DFT results

* HgCu2SiSeS3(010) slab (Cm, #8): r²SCAN surface energy 0.49 J/m2
* Ta3C(0001) slab (R-3m, #166): r²SCAN surface energy 2.97 J/m2
* Tl2Hg3Te4 (C2/c), (001) surface: r2SCAN+rVV10 surface energy 0.27 J/m2
* Sn3Te(100) slab (P4/mmm, #123): r2SCAN+rVV10 surface energy 0.55 J/m2
* ZnNi8Si2(20-1) slab (C2/m, #12), no spin: r²SCAN surface energy 2.02 J/m2
* Pb2Tl2Te3(310) slab (C2/c, #15): r2SCAN+rVV10 (remark: perhaps lowered by a distortion) surface energy 0.34 J/m2
* GaNi3Ge2(10-10) slab (P6/mmm, #191), no spin: r²SCAN surface energy 1.48 J/m2
* Zn2AgF5(010) slab (Cmcm, #63): r2SCAN+rVV10 surface energy 0.63 J/m2